First-principles data

| Crystal | Symmetry | System | Method | Remark | Result |
|---|---|---|---|---|---|
| gaseous SbH2(OEt) | - | name: ethoxodihydridoantimony | ωB97M-V without VV10//ωB97X-D3(BJ) | not checked against measurements | isotropic static electronic polarizability 10.9 Å³ |
| 4H-SiC | P63mc | F on C's site next to a vacancy of C, in its lowest form at each charge | r²SCAN | not checked against measurements | acceptor ionization energy (0/1−) 1.86 eV; d(E$_{T}$ − E$_{V}$)/dp, 0/-1 level 0 meV/GPa; pressure derivative of the (0/-1) level depth below the conduction-band minimum 2 meV/GPa |
| gaseous AlMe2Cl(NHMe2) | - | - | PBE0-D3(BJ) | - | dipole moment μ 5.74 D; HOMO level -7.10 eV; calculated energy difference between the LUMO and the HOMO 6.53 eV; zero-point vibrational correction 444.0 kJ mol⁻¹; standard molar entropy S°_m(298 K) 448 J/(mol K); calculated harmonic wavenumber of the strongest IR absorption band 687 cm-1 |
| CH$_{3}$CH$_{2}$OH* + I* -> CH$_{3}$CH$_{2}$O* + HI* on Cu (111) | - | - | rev-vdW-DF2 | not checked against measurements | ΔE$_{r}$ (each adsorbed species calculated separately) 1.50 eV |
| CF on amorphous HfO$_{2}$ with 6.7 OH/nm² | - | intact molecule, surface coverage 0.84 nm^-2 | r2SCAN+rVV10 | not checked against measurements; one small patch, and a learned potential made the glass; at best metastable, as a reacted form is lower in r2SCAN+rVV10; a bond of the surface opens | E$_{slab}$+ads − E$_{slab}$ − E$_{ads}$,free -2.64 eV |
| MoO$_{2}$NCl* → MoO$_{2}$N* + Cl* on the Mo/N-terminated β-Mo$_{2}$N(001) surface | - | - | RPBE//rev-vdW-DF2 | - | transition-state energy relative to the adsorbed reactant 0.12 eV |
| Al | Fm-3m | Ar on Al's site | RPBE + defect scattering theory | - | Δρ$_{0}$/c in the dilute limit 3.84 μΩ cm per at.% |
| gaseous AuMe(CO) | - | name: carbonyl(methyl)gold | ωB97M-V without VV10//ωB97X-D3(BJ) | not checked against measurements | isotropic static electronic polarizability 9.06 Å³ |
| unsupported (-101) nanosheet comprising 8 cationic layers of m-ZrO$_{2}$ (P21/c) | - | peroxo groups on both surfaces from 1 additional O per 35 Å² on each | r2SCAN+rVV10 | not checked against measurements | average nearest-neighbour bond length in cation plane 7 starting from the higher-vacuum-level face 2.142 angstrom; average nearest-neighbour bond length in cation plane 8 starting from the higher-vacuum-level face 2.121 angstrom |
| Cl_Cu at the (101)[010] symmetric tilt grain boundary in θ-CuAl$_{2}$ | - | area per solute atom of 0.92 nm² | r²SCAN | not checked against measurements; a lower structure of the clean boundary exists | solute-induced change in the work of separation per solute atom in the Rice-Wang model, solute staying where cleavage leaves it (negative = embrittling) -2.57 eV; change in ideal work of separation per area, solute remaining where cleavage leaves it -0.45 J/m^2; E(solute at its as-cleaved free-surface site) − E(solute substituted in bulk CuAl$_{2}$) -3.79 eV |
| HCl adsorbed on the clean Co(0001) surface | - | intact molecule, surface coverage 1.19 nm^-2 | rev-vdW-DF2 | at best metastable, as a reacted form is lower in r2SCAN+rVV10 | shortest bond from adsorbate Cl to surface Co 2.63 angstrom |
| the aqueous cleavage of the Si-O bond of Si(OH)3-OH by HF2⁻ with NH4⁺ | - | 3 further explicit waters, etchant at 1 mol/L, its parts already together, associative path | ωB97M-V/SMD//B3LYP-D4 | this method missed its lab check | E$_{el}$(product complex) − E$_{el}$(separated reactants) -68.2 kJ mol⁻¹ |
| isolated neutral Li–Ba diatomic system | - | ΔE = E$_{pair}$ − ΣE_atom, lowest electronic state identified | scalar-relativistic MP2 | not checked against measurements | pair interaction energy at an interatomic distance of 0.9 Å 68.57 eV; pair interaction energy at an interatomic distance of 1 Å 48.38 eV; pair interaction energy at an interatomic distance of 1.1 Å 34.69 eV; pair interaction energy at an interatomic distance of 1.2 Å 24.99 eV; pair interaction energy at an interatomic distance of 1.3 Å 18.02 eV; pair interaction energy at an interatomic distance of 1.4 Å 13.05 eV |
| cleavage of the Ge-H bond in Ge(GeH$_{3}$)(OH)$_{2}$-H (Ge cluster model) by aqueous OH⁻ | - | 3 extra explicit H2O, [etchant] = 1 M, associative pathway | PBE0-D3(BJ)/SMD//B3LYP-D4 | this method missed its lab check | free energy of the product complex with respect to the isolated reactants at 25 °C -1.3 kJ mol⁻¹ |
| the gas-phase dissociative electron attachment e⁻ + GaHI → GaH⁻ + I | - | - | r2SCAN-D4//ωB97X-D3(BJ) | not checked against measurements | thermodynamic threshold (T = 0 K) 1.69 eV |
| entrance-channel complex of the gas-phase CH$_{3}$C(O)OH + c-(NHSiH$_{2}$NHSiH$_{2}$) → CH$_{3}$C(O)OSiH$_{2}$NHSiH$_{2}$NH$_{2}$ reaction | - | singlet; second reactant: a molecular model of a silazane ring of two Si; surface modeled: silicon nitride | r2SCAN-D4//ωB97X-D3(BJ) | not checked against measurements; a structure keeps a stray imaginary mode | 298 K enthalpy referenced to the isolated reactants -38.0 kJ mol⁻¹ |